compound; symmetry; case; functional; remark; result
Nb_6 cluster on α-cristobalite SiO2(101) (2.4 OSiMe3/nm², 2.4 OH/nm²); -; lowest form found, unreacted with the surface; HSE06+D3(BJ)//r²SCAN+rVV10; "the same calculation in r2SCAN+rVV10 missed its lab check; may include a change of the surface itself; an atom lies within the surface; rests on an intact structure that is metastable against reacting with the surface"; "cohesive energy per atom of the adsorbed cluster, including its bonding to the surface, vs. free atoms (positive = bound) 4.01 eV; binding energy relative to separate adsorbed clusters of 4 and 2 atoms (positive if bound) 5.22 eV"
gaseous WF5(OEt); -; name: ethoxopentafluorotungsten; binary-encounter-Bethe (BEB) theory on G0W0 levels//ωB97X-D3(BJ); not checked against measurements; "maximum total ionisation cross section by electron impact 16.6 Å²; electron energy at the ionization cross section maximum 103 eV"
niobium disilicide; P6_222, hexagonal; point defect Y_{Si}; PBEsol on r²SCAN geometries; not checked against measurements; heat of solution of yttrium (references: bulk Y and bulk Si) 2.97 eV
H diffusion along the coherent interface of Rh(111) with Ru(0001); -; matched at 1:1 surface cells, rotated by 0°, Ru strained by -0.6% and -0.6%; r²SCAN; "this method missed its lab check; an idealized interface"; "Arrhenius activation energy for diffusion along [-101], including any point-defect formation term 0.35 eV; Arrhenius activation energy for diffusion along [1-21], including any point-defect formation term 0.35 eV; change in diffusion activation energy from bulk to boundary (direction of lowest activation energy) -0.03 eV; segregation-corrected activation energy difference, Qgb + E_seg − Q_bulk (easiest direction) -0.07 eV"
bixbyite indium sesquioxide; Ia-3, cubic; point defect Be_{In}, charge 0, spin 1/2, on the In site with 6 O at a mean 2.19 Å, about C1 symmetry, nucleus: O with 4 In at 2.16 to 2.28 Å, 2.62 Å from the atom with the most spin; DD-PBE0 on HSE06 geometries; a lower, rearranged state exists; "isotropic hyperfine parameter a for ¹⁷O -14.7 MHz; anisotropic ¹⁷O hyperfine coupling constant b (A∥ = a + 2b) -16.4 MHz; ¹⁷O nuclear quadrupole coupling e²Qq/h -1.16 MHz; site spin magnetisation (Voronoi-cell integration) 0.092 electrons"
SiF4 adsorbed on the Si-terminated (112) surface of tetragonal WSi2 precovered with Si at 14.5 nm⁻²; -; 1.24 nm² cell; r²SCAN+rVV10//rev-vdW-DF2; "the same calculation in rev-vdW-DF2 missed its lab check on clean surfaces; an adsorbed state may be short-lived; the search may have missed a lower arrangement of the layer"; "energy of adsorption (negative = exothermic) -0.30 eV; adsorption energy penalty vs. the clean surface (positive = weaker binding) -0.04 eV"
indium zinc oxide (amorphous, 1 In per 2 Zn); -; O atom (bonded to 2 In and 2 Zn at 2.04 to 2.15 Å), defect-free, quenched sample 3; HSE06 on r²SCAN geometries; "such values missed their lab check; a learned potential made the glass"; C_Q (e²qQ/h) of ¹⁷O 1.61 MHz
F-covered Si(100)-p(2×1) with all dimers doubly occupied (one F per dimer Si); -; "surface Si atom (bonded to F and 2 Si, and to C of the adsorbate; 1.4 Å below the adsorbate-free surface's top heavy atom; one of 2 alike) beside reacted C2H4 (inserted into a surface Si-Si bond), coverage 0.85 per nm²"; HSE06 ΔSCF on r²SCAN+rVV10 geometries; other products may be lower; "binding energy Eb of the silicon 2p3/2 level with respect to the vacuum level of the surface without adsorbates (calibrated to one measured line) 106.99 eV; ΔBE(Si 2p3/2) vs. the substrate peak 1.27 eV"